DFT results

The (100) surface of Ca4P2O (I4/mmm) (11.1 Å film) was studied in PBE+D4, where its conduction band minimum below the vacuum level equals 2.69 eV.